Computed values

| Compound | Symmetry | Case | Functional | Remark | Result |
|---|---|---|---|---|---|
| BaPtAu4 | Cmmm, orthorhombic | - | SCAN+rVV10 | - | density of states within about 0.2 eV of the Fermi level 0.274 states/eV per atom |
| Sc2RuPt | P4/mmm, tetragonal | - | HSE | - | density of states within about 0.2 eV of the Fermi level 0.186 states/eV per atom; shear modulus (Hill average) 81.20 GPa; Young's modulus (Hill average) 207.7 GPa; elastic constant C11 284.3 GPa; elastic constant C12 96.98 GPa; elastic constant C13 87.24 GPa |
| Ti3Ir2NiAl3 | P-62m, hexagonal | +4.5% equibiaxial strain in (0001) | GGA-PBEsol | - | density of states within about 0.2 eV of the Fermi level 0.677 states/eV per atom; energy relative to the unstrained cell 55.40 meV/atom; mean in-plane stress, positive in tension 12.59 GPa |
| CuZnAs | Cmcm, orthorhombic | - | rVV10 | - | density of states within about 0.2 eV of the Fermi level 0.356 states/eV per atom |
| CaY2Pt3 | P4/mmm, tetragonal | in the unit cell of CaSc2Pt3 | optB88-vdW | - | density of states within about 0.2 eV of the Fermi level 0.435 states/eV per atom |
| Li5Pd | P-62m | on the lattice of Mg5Pd | LDA | - | density of states within about 0.2 eV of the Fermi level 0.361 states/eV per atom |
| AuAl | P213, cubic | - | r2SCAN-L | - | density of states within about 0.2 eV of the Fermi level 0.200 states/eV per atom |
| CaZrSb2 | R3m, rhombohedral | - | MS0 | - | density of states within about 0.2 eV of the Fermi level 0.284 states/eV per atom; mean Fermi velocity 5.661 10⁵ m/s |
| Ti6O | P-31m, trigonal | -1% equibiaxial strain in (11-20) | GGA-PBEsol | - | density of states within about 0.2 eV of the Fermi level 0.744 states/eV per atom; energy relative to the unstrained cell 2.236 meV/atom; mean in-plane stress, positive in tension -2.502 GPa |
| TiCu2 | P4/nmm, tetragonal | - | LDA | - | density of states within about 0.2 eV of the Fermi level 0.483 states/eV per atom |
| IrRu7 | Fm-3m, cubic | in the unit cell of IrPt7 | r²SCAN | - | density of states within about 0.2 eV of the Fermi level 1.130 states/eV per atom |
| ZrRhCoAl | F-43m, cubic | - | HSE | not the ground state | density of states within about 0.2 eV of the Fermi level 0.263 states/eV per atom; spin polarisation near the Fermi level 99.99 %; shear modulus (Hill average) 80.59 GPa; Young's modulus (Hill average) 207.9 GPa; elastic constant C11 249.7 GPa; elastic constant C12 122.3 GPa |
| Cr3Si-type Nb3Si | - | +0.5% [110] uniaxial strain | GGA-PBEsol | - | density of states within about 0.2 eV of the Fermi level 1.316 states/eV per atom; energy relative to the unstrained cell 0.283 meV/atom; uniaxial stress, positive in tension 1.063 GPa |
| TaWPd2 | P4mm | - | HSE | - | density of states within about 0.2 eV of the Fermi level 0.862 states/eV per atom; mean Fermi velocity 3.052 10⁵ m/s |
| Zr6WPt | I4/mmm, tetragonal | -1.6% [110] uniaxial strain | AM05 | - | density of states within about 0.2 eV of the Fermi level 1.141 states/eV per atom |
| La5Ag | P4/mmm, tetragonal | +3% equibiaxial strain in (110) | r2SCAN+rVV10 | - | density of states within about 0.2 eV of the Fermi level 1.411 states/eV per atom; energy relative to the unstrained cell 6.881 meV/atom; mean in-plane stress, positive in tension 1.022 GPa |
| NbSTe | P3m1 | - | HSE | - | density of states within about 0.2 eV of the Fermi level 0.657 states/eV per atom |
| Pd2NiSn | Fm-3m | - | AM05 | - | density of states within about 0.2 eV of the Fermi level 0.607 states/eV per atom; mean Fermi velocity 5.696 10⁵ m/s |
| Hf3S2SeTe3 | R3 | -1% biaxial strain in the (0001) plane | mBEEF | - | density of states within about 0.2 eV of the Fermi level 0.127 states/eV per atom |
| Y4ScAl5 | P4/mmm, tetragonal | - | r²SCAN | - | density of states within about 0.2 eV of the Fermi level 0.369 states/eV per atom |
| NiAs-type SnCu | - | - | WC | - | density of states within about 0.2 eV of the Fermi level 0.320 states/eV per atom; mean Fermi velocity 11.22 10⁵ m/s |
| HfPtPdCu | I-4m2, tetragonal | - | HSE | - | density of states within about 0.2 eV of the Fermi level 0.298 states/eV per atom; mean Fermi velocity 6.731 10⁵ m/s |
| Sr2AgAl | Fm-3m, cubic | in the unit cell of Sr2AgZn | r²SCAN | - | density of states within about 0.2 eV of the Fermi level 0.769 states/eV per atom; mean Fermi velocity 4.699 10⁵ m/s; Drude plasma energy (mean over directions) 4.247 eV; resistivity times mean free path, ρλ (mean over directions) 15.21 10⁻¹⁶ Ω m² |
| TaBS | R-3m, rhombohedral | in the unit cell of TaBSe | r²SCAN | - | density of states within about 0.2 eV of the Fermi level 0.143 states/eV per atom |
| ZrAlSe | P4/nmm, tetragonal | in the unit cell of ZrGaSe | GGA-PBEsol | - | density of states within about 0.2 eV of the Fermi level 0.497 states/eV per atom |
| Ru3PtAl4 | Pmmm, orthorhombic | - | N12 | - | density of states within about 0.2 eV of the Fermi level 0.536 states/eV per atom |
| AgSb2Sn | P4mm, tetragonal | - | GGA-PBEsol | - | density of states within about 0.2 eV of the Fermi level 0.522 states/eV per atom; mean Fermi velocity 8.916 10⁵ m/s |
| MoPtAl2 | P4/mmm | - | AM05+SOC | - | density of states within about 0.2 eV of the Fermi level 0.675 states/eV per atom; mean Fermi velocity 3.476 10⁵ m/s |
| ordered Hf0.5Ti1.5Zn | P4mm, tetragonal | in the unit cell of HfTi3Cu2 | HSE | - | density of states within about 0.2 eV of the Fermi level 0.645 states/eV per atom |
| Sc5RuAl4 | P4/mmm | - | AM05 | - | density of states within about 0.2 eV of the Fermi level 0.398 states/eV per atom |
| Sc2MnAuC | P4/mmm, tetragonal | pressure: 6 GPa | PBEsol+SOC | not the ground state | density of states within about 0.2 eV of the Fermi level 0.716 states/eV per atom; largest spin moment on one atom 2.338 μB; largest orbital moment on one atom, in size 0.037 μB |
| NiPt5Fe2 | I4/mmm | -3.6% biaxial strain in the (001) plane, other dimensions held | GGA-PBEsol | - | density of states within about 0.2 eV of the Fermi level 1.069 states/eV per atom; spin polarisation near the Fermi level -56.41 %; largest spin moment on one atom 3.026 μB; energy relative to the unstrained cell 70.14 meV/atom; mean in-plane stress, positive in tension -25.02 GPa |